First-principles data

Crystal & Symmetry & System & Theory & Remark & Result \\
\hline
HCl on a suspended single layer of MoS$_2$ & - & intact molecule, surface coverage 0.72 nm^-2 & RPBE-D3//r2SCAN+rVV10 & not checked against measurements & adsorption energy (negative if bound) -0.19 eV \\
an extra Ge atom in amorphous WN & - & relaxed from the largest voids, mean over sites & RPBE on r2SCAN geometries & the same calculation in r2SCAN missed its lab check; a learned potential made the glass; some hops end in hardly any well; single hops understate the barrier to diffusion & barrier of the easiest single hop 1.57 eV; solution energy at the easiest hop's saddle (against bulk Ge) 2.98 eV \\
gas-phase dissociative electron attachment e⁻ + GeF(dmamp) → GeF⁻ + dmamp & - & dmamp: 1-dimethylamino-2-methyl-2-propoxo & r2SCAN-D4//ωB97X-D3(BJ) & not checked against measurements & thermochemical threshold energy at 0 K 3.32 eV \\
solid ZnF$_2$ & P42/mnm & etch reaction ZnF2(s) + 2 pyridine(g) → ZnF2(py)2(g) (py = pyridine) & RPBE//r2SCAN+rVV10 & only r2SCAN+rVV10 has a lab check's verdict & overall reaction energy per atom removed 0.01 eV \\
the gas-phase ligand exchange SiH(CH3)3 + AlCl3 → SiHCl(CH3)2 + Al(CH3)Cl2 & - & - & transition-state theory with Eckart tunneling on ωB97M-V//ωB97X-D3(BJ) & not checked against measurements & log10 of the rate constant in cm³ molecule⁻¹ s⁻¹ (100 °C, high-pressure limit) -29.5; log10 of the rate constant in cm³ molecule⁻¹ s⁻¹ (200 °C, high-pressure limit) -26.4; log10 of the rate constant in cm³ molecule⁻¹ s⁻¹ (300 °C, high-pressure limit) -24.3; log10 of the rate constant in cm³ molecule⁻¹ s⁻¹ (400 °C, high-pressure limit) -22.9 \\
amorphous SiO$_2$ with 4.1 OH per 100 Å² of surface & - & reaction O-[C3H9Si]* + AlCl3 → O-AlCl2* + [C3H9Si]Cl at a full inhibitor layer of (dimethylamino)trimethylsilane (bound by SiMe3(NMe2) + H* → SiC3H9* + C2H7N; 2.8 per nm²), supercell area of 1.45 nm² & r2SCAN+rVV10 & not checked against measurements; one patch of a glass that a learned potential made; the slab has a lower form & transition-state energy (relative to the separated reactants) 0.24 eV; activation barrier (from the adsorbed state) 1.08 eV; reaction energy (from the separated reactants to the adsorbed products) -0.45 eV; reaction energy (from the separated reactants to the separated products) -0.12 eV \\
sapphire (Al$_2$O$_3$) & - & aluminum-site vacancy, N↑ − N↓ equivalent to 3 μB at q = +2 and 2 μB at q = +1 & HSE06 + one-dimensional multiphonon theory & the same atoms are lower as another defect; the carrier changes its orbital on the way; such values missed their lab check badly, and real capture can be far faster & direct multiphonon capture cross-section at 300 K (hole capture at charge +1) 2.8e-19 cm²; direct multiphonon capture cross-section at 150 K (hole capture at charge +1) 3e-20 cm²; direct multiphonon capture cross-section at 450 K (hole capture at charge +1) 8.7e-19 cm²; direct multiphonon capture coefficient at 300 K (hole capture at charge +1) 2.2e-12 cm³/s; activation energy of the capture cross-section near 300 K (hole capture at charge +1) 0.08 eV \\
P on S's site beside a vacancy of S across the layer in free-standing monolayer 2H-WS$_2$ & - & - & r2SCAN+rVV10 + SOC & such values missed their lab check & transition level above valence band (+1/0) -0.36 eV; transition level below conduction band (+1/0) 2.07 eV; transition level relative to the vacuum level (+1/0) -6.08 eV; transition level above valence band (0/-1) 0.59 eV; transition level below conduction band (0/-1) 1.12 eV; transition level relative to the vacuum level (0/-1) -5.13 eV \\
Ru2Si & Pnma & Ru-Si divacancy & GGA-PBEsol & the same calculation in r2SCAN missed its lab check on diffusion in compounds; its lowest form is 2 × Ru vacancy plus Ru on Si's site & effective formation energy (stoichiometric crystal at 300 °C) 3.73 eV \\
an isolated pair of neutral Mg and Re atoms & - & lowest electronic state found, relative to the separate atoms & scalar-relativistic MP2 & not checked against measurements; lacks spin-orbit coupling, which matters here & interaction energy (1.6 Å apart) 10.60 eV; interaction energy (1.8 Å apart) 5.732 eV; interaction energy (2 Å apart) 2.940 eV; interaction energy (2.2 Å apart) 1.472 eV \\
gas-phase dissociative ionization e⁻ + MoO2Cl2(SMe2) → MoO2Cl2⁺ + Me2S + 2 e⁻ & - & - & PBE0-D3(BJ)//ωB97X-D3(BJ) & not checked against measurements & thermochemical threshold energy at 0 K 12.10 eV \\
MoSSe-on-WSe$_2$ heterobilayer in AbA CaC registry (S-Mo-Se with S at the interface) & - & registry given bottom first, anions in caps, strained to a shared lattice constant a & rev-vdW-DF2 & not checked against measurements & calculated band gap 0.61 eV \\
perovskite SrTiO$_3$ with 1 Ti replaced by Hf in a supercell of 4 formula units & - & epitaxial (001) film, +3% in-plane biaxial strain, P2 symmetry, axes a$_{pc}$ ≤ b$_{pc}$ & r2SCAN+rVV10 & not checked against measurements; for one orientation of the dopants; omits the quantum motion that keeps real SrTiO3 non-polar; includes local shifts around the defects & mean polar displacement of Ti along a 0.135 Å; mean polar displacement of Ti along b 0.135 Å; mean polar displacement of Ti along c 0.000 Å \\
the gas-phase dissociative ionization e⁻ + Me2S2 → CH3SSCH2⁺ (rearranged) + H + 2 e⁻ & - & parent molecule: dimethyl disulfide & PBE0-D3(BJ)//ωB97X-D3(BJ) & not checked against measurements & thermochemical threshold energy at 0 K 10.70 eV \\
bare wurtzite ZnO(10-10) & - & ordered monolayer of the phosphonic acid C18H39O3P (R-PO(OH)2 → RPO3H* + H*, R = octadecyl, H* on a surface anion), Γ = 2.98 molecules nm⁻², 1/cell & optB88-vdW on rev-vdW-DF2 geometries & this kind of calculation missed its lab check; such changes were mostly too negative & change in work function on coating (the step in the vacuum level, with no band bending) -0.56 eV \\
Al & Fm$\bar{3}$m, No. 225 & exchange of a solute Ga atom with a neighboring Al vacancy, migration path of 2.83 Å, initial-to-final site vector (0, 0.5, 0.5) in crystal coordinates & GGA-PBEsol & not checked against measurements & energy barrier 0.37 eV \\
Pca2_1 Hf$_{0.5}$Zr$_{0.5}$O$_2$ (110) slab in vacuum (3 cation layers) & - & bare faces, alternately stacked Hf and Zr planes, polar direction parallel to c & HSE06 on r2SCAN+rVV10 geometries & not checked against measurements; it may have no barrier to the lower form; only metastable & surface energy (mean of both faces) 1.81 J/m2; energy relative to the bulk monoclinic (P21/c) phase 1450.5 meV per cation; magnitude of the difference between its faces' vacuum levels 0.03 eV \\
an extra In atom in fluorosilicate glass (SiOF) with 7% F & - & Fermi level at mid-gap & HSE06 on r2SCAN geometries & not checked against measurements; the glass is a bond-switching model & most stable charge state 1 e \\
amorphous InGaZnO$_4$ & - & In atom (with a share of the trapped electrons; neighbours O at 2.15, 2.17, 2.27 and 2.35 Å; nearest metal Zn at 2.69 Å; 3.96 Å from the defect) at interstitial H (charge -1; as a hydroxyl; nearest metals Ga at 2.3 Å, Ga at 2.4 Å, Ga at 2.7 Å, Zn at 2.7 Å and Zn at 2.7 Å) & HSE06 on r2SCAN geometries & such values missed their lab check, which had only other elements; a learned potential made the glass; the structure isn't a minimum in HSE06; it may ionize in a larger cell; metals trap two of the electrons, and in HSE06 such forms are almost never as stable as charge +1; includes a lasting rearrangement of the glass & quadrupole coupling C_Q of ¹¹⁵In -257 MHz; field-gradient asymmetry η 0.69 \\
AlN(0001), with NH2 on three in four of the top Al atoms and NH3 on the rest & - & reaction N-H* + MoOF4 → N-MoOF3* + HF, 1.00 nm² cell, gas at 10 Pa & transition-state theory on HSE06-D3(BJ)//r2SCAN+rVV10 & not checked against measurements; other bonds change too; the polar slab has an unscreened field; with estimated vibrations & Arrhenius activation energy of desorption of the gaseous product (250 °C) 0.56 eV; log10 of the rate constant of desorption of the gaseous product in s⁻¹ (250 °C) 9.9 \\
WC & P$\bar{6}$m2, No. 187 & freestanding 0.51 nm (10$\bar{1}$0) film, asymmetric slab of 4 atomic layers, C-terminated top surface & PBEsol on rescaled r2SCAN geometries & functionals differ widely on its moments & density of states at the Fermi level 0.846 states/(eV atom) \\
the gas-phase ion-pair formation e⁻ + GaMe2(SMe) → GaMe(SMe)⁺ + CH3⁻ + e⁻ & - & - & r2SCAN-D4//ωB97X-D3(BJ) & not checked against measurements & thermochemical threshold energy at 0 K 9.53 eV \\
InP & - & indium–phosphorus divacancy, charge +1, spin 1/2, about Cs symmetry, nucleus: P with 4 In at 2.56 Å, 4.09 Å from the atom with the most spin, mean of 2 alike & r2SCAN on HSE06 geometries & - & net spin on the atom (in its Voronoi cell) 0.046 electrons \\
Cd + Ba system (two neutral atoms in free space) & - & lowest-lying state found, central collision (b = 0), energy in the centre-of-mass frame & scalar-relativistic CCSD(T) & not checked against measurements & distance of closest approach (at 1 eV) 2.890 Å; distance of closest approach (at 3 eV) 2.418 Å; distance of closest approach (at 10 eV) 1.946 Å; distance of closest approach (at 30 eV) 1.593 Å; distance of closest approach (at 100 eV) 1.260 Å; distance of closest approach (at 300 eV) 1.000 Å \\
amorphous indium-gallium oxide (1:5 In:Ga) & - & O atom (of those within 4 Å) whose 1s level changes most at an O vacancy (charge 0) & r2SCAN ΔSCF & not checked against measurements; a learned potential made the glass; some sites include a lasting rearrangement of the glass & core-level O 1s binding-energy shift (relative to its element's mean in the defect-free film, mean over 8 sites) 0.08 eV; core-level O 1s binding-energy shift (relative to its element's mean in the defect-free film, lowest of 8 sites) -0.61 eV; core-level O 1s binding-energy shift (relative to its element's mean in the defect-free film, highest of 8 sites) 0.65 eV; scatter (1σ) of the core-level O 1s binding-energy shift (over 8 sites) 0.49 eV; core-level O 1s binding-energy shift (relative to its element's mean in the defect-free film, mean over the 4 sites where it's bonded to 3 Ga) 0.36 eV; core-level O 1s binding-energy shift (relative to its element's mean in the defect-free film, mean over the 3 sites where it's bonded to 1 In and 2 Ga) -0.05 eV \\
amorphous 1:3:6 indium-gallium-zinc oxide & - & O atom (bonded to 1 Ga and 3 Zn; 3.53 Å from the defect) at an O vacancy holding two H (charge +2; as one H on metal and a hydroxyl; the missing O was bonded to 1 Ga and 3 Zn; nearest metals Ga at 1.7 Å, Zn at 2.0 Å, Zn at 2.1 Å, Zn at 2.4 Å and Ga at 3.3 Å) & r²SCAN & not checked against measurements; a learned potential made the glass; includes a lasting rearrangement of the glass; without the cell's charged background, about 0.2 eV higher per unit of positive charge; with the core hole its sign may differ & initial-state O 1s binding-energy shift (relative to its element's mean in the defect-free film) 0.13 eV; initial-state O 1s binding-energy shift (relative to the same atom without the defect) 0.36 eV \\
aqueous species Co(C$_2$H$_5$O$_7$P$_2$)(H$_2$O)$_4$⁻ & - & octahedral, quartet, ligand bound by 2 phosphoryl O, protonated at alcohol O and phosphoryl O; ligand, in any protonation state: 1-hydroxyethane-1,1-diphosphonate & B3LYP-D4/C-PCM with no outer waters & - & highest harmonic wavenumber 3828 cm-1 \\
cluster of 6 Fe atoms on graphene & - & lowest in energy among the flat-lying isomers & r2SCAN+rVV10 & - & shortest Fe-Fe distance within the cluster 2.29 Å; shortest distance to a surface C atom 2.08 Å; net Bader charge on the cluster 1.58 e; net Hirshfeld spin moment on the cluster 19.2 μB; adhesion energy against the free cluster frozen in this shape (positive if bound) 1.89 eV \\
diamond cubic Si & Fd-3m & Co on Si's site, net spin 2 μB at charge -1 and 3 μB at charge -2 & HISS & such values missed their lab check & relaxation energy (charge -1, from the geometry of charge -2) 0.11 eV; Huang Rhys factor (charge -1, from the geometry of charge -2) 4.5; effective phonon energy (charge -1, along the -1/-2 configuration coordinate) 26 meV; relaxation energy (charge -2, from the geometry of charge -1) 0.11 eV; Huang Rhys factor (charge -2, from the geometry of charge -1) 4.4; effective phonon energy (charge -2, along the -1/-2 configuration coordinate) 26 meV \\
Ti adatom on bare GaN(10$\bar{1}$0) & - & no chemical reaction with the support & rev-vdW-DF2 & the same calculation in r2SCAN+rVV10 missed its lab check & binding energy against the free atom (positive if bound) 4.86 eV \\
atomic Ru adsorbed on Ru(0001) precovered with 9.8 CO per nm² & - & A = 1.02 nm² & rev-vdW-DF2 & - & net Bader charge on the adsorbate 0.79 e; work function change on adsorption -0.46 eV; highest harmonic wavenumber of the adsorbate 231 cm-1 \\
wurtzite ZnO containing 16.7 at.% magnesium relative to total cations & - & (0001)-oriented film at +1% biaxial strain, single Zn$_{40}$Mg$_8$O$_{48}$ special quasirandom structure & LDA & not checked against measurements & lattice constant a 3.227 Å; lattice constant c 5.082 Å \\